{"compound": "SiS4", "space_group": "I41/amd", "method": "LDA", "TD-DFT optical penetration depth δp at λ = 30.4 nm [nm]": 353.0, "TD-DFT optical penetration depth δp at λ = 58.4 nm [nm]": 17.2, "TDDFT reflectance at 30.4 nm [%]": 0.20, "TDDFT reflectance at 58.4 nm [%]": 9.3, "attenuation length at λ = 30.4 nm normalized to its value at λ = 58.4 nm": 20.5}
{"compound": "orthorhombic B₄CrHf", "space_group": "Cmmm", "method": "LDA", "TD-DFT optical penetration depth δp at λ = 30.4 nm [nm]": 13.3, "TD-DFT optical penetration depth δp at λ = 58.4 nm [nm]": 7.3, "TDDFT reflectance at 30.4 nm [%]": 1.34, "TDDFT reflectance at 58.4 nm [%]": 33.8}
{"compound": "tetragonal Ir₃Si", "space_group": "I4/mcm", "method": "LDA", "TD-DFT optical penetration depth δp at λ = 30.4 nm [nm]": 13.9, "TD-DFT optical penetration depth δp at λ = 58.4 nm [nm]": 4.9, "TDDFT reflectance at 30.4 nm [%]": 2.42, "TDDFT reflectance at 58.4 nm [%]": 27.4}
{"compound": "trigonal Cl₆CrLi₂", "space_group": "P3̄1m", "method": "LDA", "TD-DFT optical penetration depth δp at λ = 30.4 nm [nm]": 201.6, "TD-DFT optical penetration depth δp at λ = 58.4 nm [nm]": 9.0, "TDDFT reflectance at 30.4 nm [%]": 0.33, "TDDFT reflectance at 58.4 nm [%]": 12.2, "attenuation length at λ = 30.4 nm normalized to its value at λ = 58.4 nm": 22.5}
{"compound": "rhombohedral LaRbS₂", "space_group": "R3̄m", "method": "LDA", "TD-DFT optical penetration depth δp at λ = 30.4 nm [nm]": 54.3, "TD-DFT optical penetration depth δp at λ = 58.4 nm [nm]": 9.8, "TDDFT reflectance at 30.4 nm [%]": 0.56, "TDDFT reflectance at 58.4 nm [%]": 6.2, "attenuation length at λ = 30.4 nm normalized to its value at λ = 58.4 nm": 5.5}
{"compound": "AlB2-type NbB2", "space_group": "P6/mmm", "method": "r2SCAN", "TD-DFT optical penetration depth δp at λ = 30.4 nm [nm]": 8.1, "TD-DFT optical penetration depth δp at λ = 58.4 nm [nm]": 7.2, "TDDFT reflectance at 30.4 nm [%]": 2.96, "TDDFT reflectance at 58.4 nm [%]": 39.8}
{"compound": "monoclinic ClH₃Li₄O₃", "space_group": "P2₁/m", "method": "r2SCAN", "TD-DFT optical penetration depth δp at λ = 30.4 nm [nm]": 49.4, "TD-DFT optical penetration depth δp at λ = 58.4 nm [nm]": 13.0, "TDDFT reflectance at 30.4 nm [%]": 0.25, "TDDFT reflectance at 58.4 nm [%]": 4.1, "attenuation length at λ = 30.4 nm normalized to its value at λ = 58.4 nm": 3.8}
{"compound": "orthorhombic Cl₂HLi", "space_group": "Pmn2₁", "method": "LDA", "TD-DFT optical penetration depth δp at λ = 30.4 nm [nm]": 347.3, "TD-DFT optical penetration depth δp at λ = 58.4 nm [nm]": 12.0, "TDDFT reflectance at 30.4 nm [%]": 0.28, "TDDFT reflectance at 58.4 nm [%]": 8.6, "attenuation length at λ = 30.4 nm normalized to its value at λ = 58.4 nm": 29.1}